When Cl1 H2 Sc1 (11-20) (P6/mmm) (5.4 Å thick film) is calculated with LDA, the E_vac − E_CBM is 4.43 eV.
When Ni1 Ti2 (111) (Fm-3m) (10.0 Å thick film) is calculated with PBEsol, the calculated E_gap is 0.00 eV.
When Ga1 K3 P2 (C2/c) is calculated with PET-OMat-S (machine-learned potential), the formation enthalpy is -0.39 eV atom⁻¹.
We ran PBEsol on orthorhombic ZnSb (010) (11.5 Å thick film) and found that its ionization potential (IP) is 4.39 eV.
We ran MACE-MPA-0 (machine-learned potential) on ordered Cd0.2Zn0.8S (11-20) (R3m) (3.8 Å thick film) and found that its specific surface energy is 0.27 J/m^2.
We ran LDA on Mo3 S5 Se1 (Cm) and found that its formation enthalpy is -1.04 eV atom⁻¹.
When C54 TiGe2 (010) (Fddd) (10.7 Å thick film) is calculated with r²SCAN, the nearest-neighbor distance averaged over all atoms is 2.606 Å, the extent of the slab's atomic coordinates along the surface normal is 9.857 Å and the minimum interatomic distance is 2.557 Å.
When Al5 As12 Ga4 In3 (P1) is calculated with PBE+D4 (remark: doubtful: it includes the strain energy of another functional's geometry), the formation enthalpy is -0.29 eV atom⁻¹.
We ran MACE-MPA-0 (machine-learned potential) on Ni1 Pd1 Si2 (Pmn21) and found that its bulk modulus B is 159 GPa.
We ran vdW-DF-cx on the (110) surface of beta-Y2Si2O7 (C2/m) (16.3 Å film) (remark: doubtful: it includes the strain energy of another functional's geometry) and found that its specific surface energy is 1.28 J/m^2.
We ran PBE on a neutral Si vacancy in trigonal BaSi2 (P-3m1) (54-atom cell, Si-rich) and found that its energy of formation is 0.82 eV.
When the (100) surface of Sc4O3Se2S (C2) (8.8 Å film) is calculated with PBE (remark: doubtful: the cells may differ in a second way, such as a distortion that only some of them made, so their differences needn't come from the stated change), the E_vac − E_CBM is 4.36 eV.
As measured, ZrC (Fm-3m) has a formation enthalpy of -197 kJ/mol, or -1.02 eV/atom (cubic). When rock-salt ZrC (Fm-3m) is calculated with MACE-MPA-0 (machine-learned potential), the formation enthalpy is -0.88 eV atom⁻¹.
When a 2D form of Bi1 Sb1 Te3 is calculated with PBEsol, the ionization potential (IP) is 5.14 eV.
We ran rev-vdW-DF2 on a sheet of ZrSSe (P3m1) (1 layer) (remark: doubtful) and found that its E_vac − E_CBM is 5.32 eV.
When a neutral vacancy on the Al sublattice (V_Al) (next to 1 Al and 3 Se) in ordered AlSe0.5S0.5 (R3m) (simulation box of 28 atoms) is calculated with PBE+D3(BJ), the average outward relaxation of the first-neighbor shell around the defect is -0.695 Å and the max. displacement of host atoms is 1.125 Å.